Calculated properties

With TASK, we obtain for a C dangling bond (backed by three Si, a C adatom over a second-layer C) with added SH near the interface of SiO2 on the polar faces of 4H-SiC (0.4 Å into the amorphous SiO2 from interface 1, the Si face, (0001), of 4H-SiC against SiO2) (remark: one site in one model; shallow levels aren't counted; a lower structure may be missing; the passivant also bonds to other atoms; the defect moves or rebonds away from this site; a nearby site is lower; a lower state of another sort isn't counted; its depth differs with its charge) a lowest-formation-energy charge state with the Fermi level at the valence band edge of 4H-SiC of 2 e and a q(E_F = E_C), 4H-SiC of 0.00 e.